DFT results

Crystal	Symmetry	System	Theory	Theoretical VBM–CBM gap [eV]
3R-CuInO$_{2}$	-	uniaxial strain ∥ [11-20]: -1.5%	TASK	1.26
Hf$_{2}$RhGa	P4/mmm, #123	-	HISS	0.00
SrPb$_{4}$Se$_{5}$	Immm, #71	-	HSE06 hybrid DFT	1.39
FeMn3Al2	P4/mmm	-	MS-PBEl	0.00